Computed values

formula  space group  case  method  remark  result
AgGaP₂S₂Se₄  C2, #5  -  HSE06+D3(BJ)  doubtful  hole effective mass (harmonic mean over directions) 0.585 m_0
Se₄SnZn₃  I4̄2m, #121  -  PBEsol  -  electron effective mass 0.36 m_0
Cu₂SeSnTe₃Zn  Cm, #8  +3% isotropic strain within the (001) plane  r2SCAN+SOC  -  mean density of states in a window of roughly ±0.2 eV centred on E_F 0.056 states/eV per atom
BrCsF₂  Pnnm, #58  +1.5% isotropic strain within the (010) plane  GW (G₀W₀@HSE06)  -  calculated lowest direct bandgap 8.228 eV